Formula & Theory & Remark & E_c − E_F at the interface [eV] & E_F − E_v at the interface [eV] \\
\hline
hafnium digermanide/zinc selenide (001) stack & r2SCAN with HSE06 band edges & this method failed a lab check: a barrier's change between two contacts on one III–V crystal; this method failed a lab check: a barrier's change between two nitrides or other such compounds on Si or Ge & 1.06 & 1.23 \\